* amorphous Zr2Al2O7, reaction Al-O + H2 → Al-H + H-O of one molecule with one Al-O bond, at one 1.73 Å bond picked as typical, with the attacked Al bonded to 4 O, and the leaving O to 2 Al and 1 Zr at angles of 117° and 130° to the bond, with the molecule beside it, before it reacts: r2SCAN+rVV10 (remark: a learned potential made the glass; other bonds change too) Bader atomic charge Q of the attacked aluminum centre 2.48 e, AIM charge on the departing oxygen atom -1.54 e, Bader charge of the molecule-derived attacking H -0.10 e, net Bader charge on the transferring H 0.09 e
* a-LaAlO3, reaction Al-O + H2O → Al-OH + H-O of one molecule with one Al-O bond, at one 1.76 Å bond picked for a low transition state and for a low product, with the attacked Al bonded to 4 O, and the leaving O to 2 Al and 1 La at angles of 95° and 121° to the bond, at the transition state: r2SCAN+rVV10 (remark: a learned potential made the glass; other bonds change too; the attacked bond doesn't fully break) Bader atomic charge Q of the attacked aluminum centre 2.47 e, AIM charge on the departing oxygen atom -1.57 e, q_Bader(O of the molecule) -1.38 e, net Bader charge on the transferring H 0.64 e